First-principles data

A Sn-on-Se antisite defect in Sn2TeSe6 (C2/m) (most favourable growth environment for this defect, position 4i, (x, y, z) = (0.5, 0, 0.74)) was studied in r2SCAN+rVV10 with HSE06 band edges (remark: further charges may be stable), where its defect formation energy of the +4 charge state for EF at the valence band edge equals 0.86 eV, its defect formation energy of the +3 charge state for EF at the valence band edge equals 1.30 eV, its defect formation energy of the +2 charge state for EF at the valence band edge equals 1.50 eV and its defect formation energy of the 0 charge state for EF at the valence band edge equals 2.47 eV. An interstitial H atom in AgInTeS (Cc) (growth conditions giving the lowest defect formation energy) was studied in r2SCAN+rVV10 with HSE06 band edges (remark: further charges may be stable), where its defect formation energy of the +1 charge state for EF at the valence band edge equals 0.66 eV and its defect formation energy of the -1 charge state for EF at the valence band edge equals 2.84 eV.